Formula, Theory, Remark, Substitutional oxygen energy relative to the most stable oxygen state there [eV], Relative stability of the O interstitial (energy above the lowest-energy O state there) [eV]
O diffusion in the Ir bulk, rev-vdW-DF2, the same calculation in r2SCAN missed its lab check, 0.00, 0.26